DFT results

## amorphous SiO$_2$ with a surface F coverage of 4.1 nm⁻², etch step (*O)3SiF + HF(g) → (*O)2SiF2 + *OH (HF breaking the Si-O back bond), Si site with initial bond lengths Si-F 1.56 Å and Si-O 1.61, 1.62, 1.64 Å, breaking the 1.64 Å bond, 1.45 nm² cell
HSE06-D3(BJ)//r²SCAN+rVV10 with a ωB97M-V cluster correction results
remark: not checked against measurements; one patch of a glass that a learned potential made; one site of one small amorphous model; the surface is metastable, as it has a lower form
adsorption energy before reaction (negative if bound): -0.25 eV
reaction energy (from the separated reactants to the product): -1.19 eV

## amorphous In-Zn oxide (In:Zn = 1:1), O atom (bonded to 1 In and 2 Zn; 1.66 Å from the defect) at interstitial H (charge -1; as a hydroxyl; nearest metals Zn at 2.3 Å, In at 2.5 Å, Zn at 2.5 Å, Zn at 2.7 Å and In at 3.0 Å)
HSE06 on r²SCAN geometries results
remark: such values missed their lab check; a learned potential made the glass; it may ionize in a larger cell; metals trap two of the electrons, and in HSE06 such forms are almost never as stable as charge +1; includes a lasting rearrangement of the glass; the sign means little, as η is near 1
quadrupole coupling C_Q of ¹⁷O: -4.54 MHz

## free-standing (010) slab of monoclinic (P21/c) ZrO$_2$ with 6 cation layers, surface substitution 3 O → 2 N, coverage 1 per 27 Å² on each side
HSE06 on r²SCAN+rVV10 geometries results
remark: this method missed its lab check; the k-mesh can miss a band edge
ionisation energy (from the bulk band edge, mean of both faces): 6.70 eV

## (001)-oriented monoclinic HfO$_2$ after surface hydroxylation (7.6 × 10¹⁴ OH/cm² in bridging sites), Hf atom (in C11H24HfN3; bonded to 3 N and 5 C, and to O of the surface) of reacted HfCp(NMe2)3 (turned into C11H24HfN3 (with H from the slab, on Hf and O)), surface coverage 0.95 nm⁻²
r²SCAN+rVV10 results
remark: other products may be lower
shortest bond length Hf-N: 2.16 Å
longest bond length Hf-N: 2.31 Å
shortest bond length Hf-C: 2.61 Å
longest bond length Hf-C: 2.68 Å
bond length Hf-O (to the surface): 2.09 Å
height above the adsorbate-free surface's top heavy atom: 2.1 Å

## amorphous In-Ga-Zn-O (In:Ga:Zn = 2:1:3), Zn atom (bonded to 3 O and 1 H; to 4 O without the defect; 1.68 Å from the defect) at an O vacancy holding two H (charge 0; as two H on metals; the missing O was bonded to 1 Ga and 3 Zn; nearest metals Zn at 1.9 Å, Zn at 2.0 Å, Zn at 2.5 Å, Ga at 3.2 Å and Zn at 3.3 Å)
LAK on r²SCAN geometries results
remark: such values missed their lab check; a learned potential made the glass
quadrupole coupling C_Q of ⁶⁷Zn: 11.9 MHz

## amorphous In-Ga-Zn-O (In:Ga:Zn = 1:2:1), O atom (bonded to 2 In and 2 Ga; 2.99 Å from the defect) at an O vacancy holding two H (charge 0; as two H on metals; the missing O was bonded to 1 In, 1 Ga and 1 Zn; nearest metals Zn at 1.8 Å, Ga at 2.1 Å, In at 2.6 Å, Ga at 3.1 Å and Ga at 3.2 Å)
r²SCAN results
remark: not checked against measurements; a learned potential made the glass; with the core hole its sign may differ
initial-state O 1s binding-energy shift (relative to its element's mean in the defect-free film): 0.26 eV
initial-state O 1s binding-energy shift (relative to the same atom without the defect): 0.06 eV

## wurtzite AlN, complex of an Al vacancy defect and a substitutional Si impurity at the Al site, charge 0, spin 1, about C1 symmetry, nucleus: N with 3 Al at 1.81 to 1.82 Å, 3.4 Å from the atom with the most spin
HSE06 results
net p spin on the atom (in its PAW sphere): 0.104 electrons

## cubic In$_2$O$_3$, substitutional Te impurity at the O site, net magnetization 1 μB (q = +3), 0 μB (q = +2), metastable geometry for q = +3
DD-r²SCAN results
remark: it has rearranged away from the named sites; one charge is never the lowest (negative U); one vibration describes it poorly; the host also self-traps holes; such barriers missed their lab check, and real ones can be far lower
Marcus capture barrier (hole capture at charge +2): 0.00 eV

## Ru (space group P63/mmc), randomly placed Nb atoms on Ru sites, 12.0 per 100 lattice sites, atoms at rest, averaged over directions
PBEsol + Kubo-Greenwood results
residual resistivity: 34.2 μΩ cm
residual resistivity per defect concentration: 2.9 μΩ cm per % of sites

## RuSi (space group Pm$\bar{3}$m, cubic), substitutional Cd impurity at the Ru site, rich limits from the elemental reference phases or the onset of spontaneous vacancy formation, neglecting secondary compound phases
optB86b-vdW on r²SCAN geometries results
remark: not checked against measurements; may not be converged with the cell's size
solution energy (Ru-rich, Cd from bulk Cd): 4.01 eV
solution energy (Si-rich, Cd from bulk Cd): 3.40 eV

## fluorinated α-Al2O3(0001), with 15.3 F per nm², ligand transfer F* + Ga(NMe2)3 → NMe2* + GaF(NMe2)2, which hands NMe2 to a top Al atom (originally bonded to 3 O and 3 F), 1.37 nm² cell
HSE06-D3(BJ)//r²SCAN+rVV10 results
remark: r2SCAN+rVV10 missed its lab check on barriers; a surface atom is also pulled from its site; no saddle was found; the product has a lower form
activation barrier (from the adsorbed state): 3.47 eV
overall barrier (largest rise from any state to a later one, desorption included): 3.47 eV

## amorphous In-Zn oxide (In:Zn = 1:5), Zn atom (neighbours O at 1.94, 1.97, 1.97 and 1.99 Å; nearest metal Zn at 2.76 Å; 2.33 Å from the defect) at interstitial H (charge +1; as a hydroxyl; nearest metals Zn at 2.3 Å, Zn at 2.3 Å, Zn at 2.6 Å, Zn at 2.6 Å and Zn at 2.7 Å)
HSE06 on r²SCAN geometries results
remark: such values missed their lab check; a learned potential made the glass
quadrupole coupling C_Q of ⁶⁷Zn: 13.5 MHz
field-gradient asymmetry η: 0.66

## single Ga atom adsorbed on Fe(100)
RPBE results
energy change on exchange with a surface atom: 0.206 eV

## amorphous Ga-Zn oxide (Ga:Zn = 2:1), O atom (bonded to 2 Ga and 2 Zn; 2.12 Å from the defect) at interstitial H (charge +1; as a hydroxyl; nearest metals Zn at 2.4 Å, Ga at 2.4 Å, Ga at 2.5 Å, Zn at 2.6 Å and Ga at 2.7 Å)
LAK on r²SCAN geometries results
remark: such values missed their lab check; a learned potential made the glass
quadrupole coupling C_Q of ¹⁷O: -3.11 MHz

## clean Ge(001)-2×1, reaction N (adatom) + Ge (top layer) → N (top layer) + Ge (adatom) (an adatom's exchange into the top layer), 2.56 nm² cell
RPBE//r²SCAN+rVV10 results
remark: not checked against measurements; its electronic state is in doubt; may be too high, as neighbouring dimers tilt alike at a saddle
activation barrier (largest rise from a minimum to a saddle): 0.32 eV
reverse barrier (largest rise from a minimum to a saddle): 0.42 eV

## α-GaN, complex of a substitutional P impurity at the N site and a substitutional Ca impurity at the Ga site, charge 0, spin 1/2, about C3v symmetry, nucleus: N with 4 Ga at 1.95 to 1.97 Å, 3.13 Å from the atom with the most spin, mean of 3 alike
HSE06 results
net p spin on the atom (in its PAW sphere): 0.043 electrons